DFT results

Task: estimate the r²SCAN+rVV10 result for SnBaP2 in C2/c.
Answer: theoretical smallest direct band-gap energy E_g,dir 1.24 eV and theoretical band gap with SOC 1.22 eV

Task: estimate the r²SCAN+rVV10 result for PdBa2PH in P21/m.
Answer: theoretical smallest direct band-gap energy E_g,dir 0.68 eV

Task: estimate the GW (G0W0@r²SCAN) result for WMo3S8 in P-6m2.
Answer: theoretical smallest direct band-gap energy E_g,dir 2.00 eV, spectral weight of the quasiparticle peak at the VBM 0.75, Z factor at the conduction band edge 0.74, theoretical band gap with SOC 1.41 eV and theoretical smallest same-k valence-to-conduction gap with SOC 1.77 eV

Task: estimate the HSE06 result for NaTlP2O7 in P-1.
Answer: theoretical smallest direct band-gap energy E_g,dir 3.68 eV, theoretical band gap with SOC 3.56 eV and theoretical smallest same-k valence-to-conduction gap with SOC 3.69 eV

Task: estimate the r²SCAN+rVV10 result for Al2ZnSe4 in Pm.
Answer: theoretical smallest direct band-gap energy E_g,dir 1.67 eV
As measured, Al2ZnSe4 (I-4) has a band gap of 3.68 eV (single crystal, 10 K, direct, from A exciton series limit, E||c, excitonic reflection spectra).

Q: What does HSE06 give for BaNa6I8 in Fm-3m?
A: The theoretical smallest direct band-gap energy E_g,dir is 4.64 eV, the theoretical band gap with SOC is 4.28 eV and the theoretical smallest same-k valence-to-conduction gap with SOC is 4.28 eV.

Task: estimate the HSE06 result for CoGdCsO3 in Cmcm.
Answer: theoretical smallest direct band-gap energy E_g,dir 2.54 eV

Task: estimate the HSE06 result for Sc4C3 in I-43d.
Answer: theoretical smallest direct band-gap energy E_g,dir 1.01 eV and theoretical band gap with SOC 1.01 eV

Task: estimate the r²SCAN+rVV10 result for SnAuPSe3 in P-1.
Answer: theoretical smallest direct band-gap energy E_g,dir 1.10 eV and theoretical band gap with SOC 0.70 eV

Task: estimate the HSE06 result for TlHF3 in C2/c.
Answer: theoretical smallest direct band-gap energy E_g,dir 2.71 eV, theoretical band gap with SOC 2.66 eV and theoretical smallest same-k valence-to-conduction gap with SOC 2.71 eV

Q: What does HSE06 give for AgSrF5 in C2/c?
A: The theoretical smallest direct band-gap energy E_g,dir is 2.02 eV.

Q: What does HSE06 give for C10H19N2O4P in P21?
A: The theoretical smallest direct band-gap energy E_g,dir is 6.42 eV and the theoretical band gap with SOC is 6.39 eV.

Q: What does HSE06 give for PtTl2F5 in Immm?
A: The theoretical smallest direct band-gap energy E_g,dir is 2.58 eV.

Q: What does HSE06 give for GdCl2 in R3m?
A: The theoretical smallest direct band-gap energy E_g,dir is 1.74 eV.

Task: estimate the HSE06 result for CuAgRbBr6 in Cm.
Answer: theoretical smallest direct band-gap energy E_g,dir 0.79 eV

Q: What does HSE06 give for Cs2ReO3Cl3 in Pnma?
A: The theoretical smallest direct band-gap energy E_g,dir is 3.59 eV, the theoretical band gap with SOC is 3.49 eV and the theoretical smallest same-k valence-to-conduction gap with SOC is 3.49 eV.

Task: estimate the r²SCAN+rVV10 result for CN5S5O3F in P-1.
Answer: theoretical smallest direct band-gap energy E_g,dir 1.94 eV

Q: What does r²SCAN+rVV10 give for TlKCsCl3 in P21/m?
A: The theoretical smallest direct band-gap energy E_g,dir is 3.64 eV and the theoretical band gap with SOC is 3.44 eV.

Q: What does HSE06 give for C26H20B2Br2N4O4 in P-1?
A: The theoretical smallest direct band-gap energy E_g,dir is 1.86 eV and the theoretical band gap with SOC is 1.85 eV.

Q: What does HSE06 give for Rb5CsCl6 in C2/m?
A: The theoretical smallest direct band-gap energy E_g,dir is 6.32 eV and the theoretical band gap with SOC is 6.27 eV.

Task: estimate the HSE06 result for OsF7 in P-1.
Answer: theoretical smallest direct band-gap energy E_g,dir 1.58 eV

Q: What does HSE06 give for AcCaPTe in R3m?
A: The theoretical smallest direct band-gap energy E_g,dir is 2.14 eV, the theoretical band gap with SOC is 1.38 eV and the theoretical smallest same-k valence-to-conduction gap with SOC is 2.03 eV.

Q: What does HSE06 give for MgCr2O10P2 in P1?
A: The theoretical smallest direct band-gap energy E_g,dir is 1.37 eV.

Task: estimate the HSE06 result for CdZn(SeCN)4 in I-4.
Answer: theoretical smallest direct band-gap energy E_g,dir 4.44 eV and theoretical band gap with SOC 4.17 eV

Q: What does r²SCAN+rVV10 give for C6H4Ag2N4 in P21/c?
A: The theoretical smallest direct band-gap energy E_g,dir is 2.80 eV.

Q: What does HSE06 give for C16H16 in P21/c?
A: The theoretical smallest direct band-gap energy E_g,dir is 3.26 eV and the theoretical band gap with SOC is 3.26 eV.

Task: estimate the HSE06 result for YIrO4 in P21/c.
Answer: theoretical smallest direct band-gap energy E_g,dir 1.28 eV

Task: estimate the HSE06 result for GdMg2MnH8 in P-3m1.
Answer: theoretical smallest direct band-gap energy E_g,dir 2.28 eV

Q: What does HSE06 give for Li2SbAsS4 in Imma?
A: The theoretical smallest direct band-gap energy E_g,dir is 2.06 eV, the theoretical band gap with SOC is 1.63 eV and the theoretical smallest same-k valence-to-conduction gap with SOC is 2.02 eV.

Task: estimate the HSE06 result for CsCuScBr6 in P1.
Answer: theoretical smallest direct band-gap energy E_g,dir 2.03 eV

Task: estimate the HSE06 result for Li-exchanged natrolite (Li2Al2Si3O10·2H2O).
Answer: theoretical smallest direct band-gap energy E_g,dir 6.71 eV and theoretical band gap with SOC 6.71 eV

Q: What does HSE06 give for SnMnF4 in P-1?
A: The theoretical smallest direct band-gap energy E_g,dir is 4.29 eV and the theoretical band gap with SOC is 4.27 eV.